hybrid DFT (HSE06) predicts that rock-salt ZrN has a N(E) within ~0.2 eV of EF of 0.279 states/eV per atom and an average band velocity magnitude at EF of 12.02 10⁵ m/s.
DFT (r2SCAN) gives Co2AgAl [No. 156] (under uniaxial strain of +2% in the [1-100] direction, other dimensions fixed) an average nearest-neighbor distance ⟨dNN⟩ of 2.520 Å, a shortest Ag nearest-neighbour distance of 2.711 Å and a maximum first-shell Ag–neighbour separation r_max of 2.816 Å.
DFT (PBEsol) predicts that BAl6P6As [R3m] has an isotropic aggregate VS of 4.173 km s⁻¹ and a Debye temperature from elastic constants of 513.9 K.
LAK predicts that Ti3MgC [No. 221] (keeping the Ti3AlC lattice) has a N(E) within ~0.2 eV of EF of 0.508 states/eV per atom.
hybrid DFT (HSE06) gives MgRh2NiC [No. 123] ((110)-plane biaxial strain: -1.6%) a cell volume per atom of 11.9 A^3/atom.
DFT-LDA predicts that B3As2Sb [No. 44] (+1.5% [010] uniaxial strain) has a strain energy of 2.762 meV per atom and an axial stress under uniaxial loading (tensile positive) of 4.003 GPa.
DFT (PBEsol) predicts that LaZnGa [No. 46] has a lowest Γ-point phonon frequency excluding acoustic modes (imaginary reported as negative) of 65.50 cm-1, an electron-phonon coupling strength λ of 0.273 and an average distance an electron travels between collisions at room temperature of 6.863 nm.
DFT (PBEsol) gives Cd4Se3S [No. 215] a Γ-point frequency of the computational cell's topmost phonon branch of 256.3 cm-1 and a mixing energy relative to CdS and CdSe in the F-43m structure of 4.231 meV per atom.
vdW-DF-cx predicts that Pt4Sn [No. 87] has a cell volume per atom of 16.2 A^3/atom.
hybrid DFT (HSE06) gives V4Pt [No. 12] a lowest Γ-point phonon frequency excluding acoustic modes (imaginary reported as negative) of 104.5 cm-1.
PET-OMAD-S (machine-learned potential) predicts that Y4AgAl3 [Pmmm] has a B0 of 62 GPa.
r²SCAN+D4 predicts that Sr3CuAg2As3 [No. 155] (under 2 GPa pressure) has a N(E) within ~0.2 eV of EF of 0.131 states/eV per atom.